Simulation summary

- Pd₆CuSn₂ (C2/m, No. 12): DFT-r2SCAN density 11.08 g/cm³, energy above competing phases 26 meV/atom, cohesive energy 4.31 eV/atom, states at Fermi level 0.36 per eV per atom